| Compound | Symmetry | Case | Method | Remark | Result |
|---|---|---|---|---|---|
| Ti3Pb | P63/mmc, no. 194 | - | hybrid DFT (HSE06) | - | calculated energy band gap 0.0 eV |
| TaNbMo2 | P4/mmm, no. 123 | - | DFT-PBEsol | - | average DOS within approximately ±0.2 eV of the Fermi level 0.620 states/eV per atom; Fermi-surface average of v_F 6.923 10⁵ m/s; G_Hill 88.67 GPa; Young's modulus (Voigt–Reuss–Hill average) 236.8 GPa; single-crystal elastic constant C11 410.1 GPa; single-crystal elastic constant C12 160.1 GPa |
| Zn5S2Te3 | Imm2, no. 44 | - | hybrid DFT (HSE06) | - | calculated energy band gap 1.8 eV |
| Cu2InAlTeSe3 | P1, no. 1 | - | DFT-PBEsol | doubtful: the gap is so narrow that the bands may be inverted | hole effective mass (harmonic mean over directions) 0.143 m_0 |
| Mg2ZnSeTe2 | I-4m2, no. 119 | - | DFT (r2SCAN) | without LO-TO splitting | highest Γ-point phonon frequency 300 cm⁻¹ |
| HfVS2Te2 | P-6m2, no. 187 | - | hybrid DFT (HSE06) | - | average DOS within approximately ±0.2 eV of the Fermi level 0.220 states/eV per atom; spin polarization P close to the Fermi level -33.51 %; maximum local spin moment 1.537 μB |
| HgAl2PbCl4 | C2/m, no. 12 | - | DFT (r2SCAN) | - | average DOS within approximately ±0.2 eV of the Fermi level 0.186 states/eV per atom |
| MnRh2Ga | Fm-3m | +0.75% uniaxial strain along [001] | hybrid DFT (HSE06) | - | average DOS within approximately ±0.2 eV of the Fermi level 0.264 states/eV per atom; spin polarization P close to the Fermi level 2.57 %; maximum local spin moment 4.224 μB; ΔE vs. the undeformed cell 0.460 meV/atom; tension-positive uniaxial stress 1.441 GPa |
| RbYTe2 | P-3m1 | - | MACE-MPA-0 (machine-learned potential) | - | single-crystal elastic constant C44 12.63 GPa; isotropic Poisson ratio (VRH) 0.251; v_L (polycrystal) 3.115 km s⁻¹; transverse elastic wave velocity in the polycrystal 1.796 km s⁻¹; elastic Debye temperature θ_D 175.8 K |
| CaMgLi | I4mm, no. 107 | - | PET-OMat-S (machine-learned potential) | without LO-TO splitting | highest Γ-point phonon frequency 276 cm⁻¹ |
| MgPb2SnSeS3 | Pm, no. 6 | - | BLYP | doubtful: this method may have relaxed the cell to another structure than the given one | E_mix (ref. MgPb2SnS4 and MgPb2SnSe4, both P2/m) -9.74 meV/atom |
| Au2Tl2I3Br5 | P1, no. 1 | biaxial ε_∥ = +1.5%, (001) plane | r2SCAN+rVV10 | - | cell volume per atom 35 Å^3/atom |
| Ta3W2Ru | P4/mmm, no. 123 | - | hybrid DFT (HSE06) | - | bulk elastic modulus 271 GPa |
| 2H-AuAlO2 | P63/mmc, no. 194 | - | DFT (r2SCAN) | - | highest Γ-point phonon frequency of the simulation cell 796.3 cm⁻¹ |
| MgZnCdSe3 | P1, no. 1 | - | DFT (r2SCAN) | - | cell volume per atom 26 Å^3/atom |
| BaSrTiNbO6 | F-43m, no. 216 | - | DFT-PBEsol | - | bulk elastic modulus 183 GPa |
| InAl3P3Sb | Pmm2, no. 25 | biaxial ε_∥ = +1.5%, (001) plane | r2SCAN+rVV10 | - | cell volume per atom 24 Å^3/atom |
| Ga2AlAsSb2 | P3m1 | - | DFT (LDA) | - | cell volume per atom 26 Å^3/atom |
| Ag2Zn5Al | I4/mmm, no. 139 | - | DFT-PBEsol | - | min. optical phonon freq. at Γ (imag. as negative) 72.82 cm⁻¹; basal-plane ρ_e-ph at 300 K 7.781 μΩ cm; phonon-limited resistivity along the c axis at 300 K 8.120 μΩ cm; electron-phonon interaction constant lambda 0.488; electron mean free path at 300 K 11.36 nm |
| CdGe2ZnO4 | Pm, no. 6 | - | DFT-PBEsol | - | relative permittivity ε_r (electronic contribution, averaged over directions) 6.687; directionally averaged long-wavelength refractive index 2.586 |
| VRh | P2/m, no. 10 | biaxial ε_∥ = +1%, (001) plane | DFT (LDA) | - | average DOS within approximately ±0.2 eV of the Fermi level 0.740 states/eV per atom; ΔE vs. the undeformed cell 4.163 meV/atom; mean in-plane normal stress in the tension-positive convention 4.624 GPa |
| AcScTeO6 | P312, no. 149 | +2% [0001] uniaxial strain, lateral dimensions fixed | hybrid DFT (HSE06) | - | calculated energy band gap 4.8 eV |
| MgHfN2 | I41/amd | - | DFT-PBEsol | without LO-TO splitting | highest Γ-point phonon frequency 559 cm⁻¹ |
| Lu6CoO12 | R-3, no. 148 | - | DFT-PBEsol | - | min. optical phonon freq. at Γ (imag. as negative) 88.74 cm⁻¹ |